Computed values

formula, space group, system, theory, result, expt.
Hf1 Mo1 N1, P3m1, -, LDA, energy of formation -1.2 eV/atom, -
Re1 S4 V1, -, "freestanding sheet, biaxial in-plane strain ε = +2%", HSE06, theoretical band gap 1.3 eV, -
cubic perovskite BaTiO3, -, -, PBE, theoretical smallest direct gap 1.948 eV, "band gap 3.41 eV (thermal gap from high-temperature equilibrium conductivity (above 600 C), conductivity minimum vs PO2)"
Nb1 O8 Si2 Y1, I-4m2, -, PBE, energy of formation -2.9 eV/atom, -